Calculations on Ta on Hf's site in HfO2 (Pca21) (charge -2, spin 1/2, about C1 symmetry, nucleus: Ta with 6 O at 2.06 to 2.37 Å, part of the defect and with the most spin) with HSE06 (remark: transition-metal guests' couplings missed their lab check; this charge is never the stable one; much of the isotropic part may be the PAW potential's error; the PAW potential made test molecules' isotropic parts too large; the electron may be partly the host's own; the orbital term is left out, and may be large; the isotropic part lacks core polarization; in a test radical the isotropic part was over 25% off the all-electron value) yield an isotropic ¹⁸¹Ta hyperfine coupling a of -219 MHz.
With r2SCAN+rVV10, we obtain for an Al atom (in C2H6Al; bonded to H and C, and to 2 O of the surface) of the adsorbed product of the step O-AlEt2* → O-AlHEt* + CH2=CH2 (earlier: AlEt3 monomer binds at O-H and loses Et as C2H6) on α-cristobalite SiO2(101) with 4.9 single silanols per nm² (coverage 0.61 per nm²) (remark: the product may have lower forms) a bond length Al-H of 1.61 Å, a bond length Al-C of 1.96 Å, a shortest bond length Al-O (to the surface) of 1.74 Å, a longest bond length Al-O (to the surface) of 1.99 Å and a height above the adsorbate-free surface's top heavy atom of 0.9 Å.
With r2SCAN on HSE06 geometries, we obtain for an O self-interstitial next to Al incorporated on the La sublattice in A-type La<sub>2</sub>O<sub>3</sub> (charge +1, spin 1/2, about C1 symmetry, nucleus: O with 1 Al at 1.83 Å and 3 La at 2.49 to 2.58 Å, 2.4 Å from the atom with the most spin) (remark: in a test radical the isotropic part was over 25% off the all-electron value) an isotropic ¹⁷O hyperfine coupling a of -29.9 MHz and an axial ¹⁷O hyperfine coupling b (A∥ = a + 2b) of -22.5 MHz.
With HSE06 on r2SCAN+rVV10 geometries, we obtain for polar Pca2₁ ZrO<sub>2</sub> containing Be on 3.12% of cation sites together with compensating O-site vacancies on 1.56% of O sites (epitaxial constraint: polar phase (111), biaxial strain +2%, orientation of lowest energy for this phase, 1 SQS, Zr<sub>31</sub>BeO<sub>63</sub>) (remark: not checked against measurements) a calculated band gap (counting any defect levels) of 5.30 eV.